## pair of neutral Lu and Re atoms in vacuum, energetically lowest electronic state obtained
scalar-relativistic r²SCAN results
highest occupied orbital energy (0.9 Å apart): -5.21 eV
highest occupied orbital energy (1 Å apart): -4.66 eV
highest occupied orbital energy (1.1 Å apart): -4.32 eV
highest occupied orbital energy (1.2 Å apart): -4.13 eV
highest occupied orbital energy (1.3 Å apart): -4.09 eV
highest occupied orbital energy (1.4 Å apart): -3.79 eV